First-principles data

[r2SCAN+rVV10] Bi(0001)/Ca4P2O(101) interface (remark: this method failed a lab check: work of separation): ideal work of separation (W_sep) = 0.66 J m⁻²